{"formula": "Ga3O4", "sg": "C2/m", "case": "(20-1) surface, another cut", "xc": "DFT (r2SCAN)", "specific surface energy [J m-2]": 0.73}